Computed values

Q: What does PBE give for Gd1 Li1 O4 Si1 (I-4, No. 82)?
A: The heat of formation is -2.9 eV/atom.

Task: estimate the r2SCAN+rVV10 result for C6 I2 Se2 Sr3 (P-3m1, No. 164).
Answer: elastic shear modulus 24.5 GPa and tensile modulus 63.7 GPa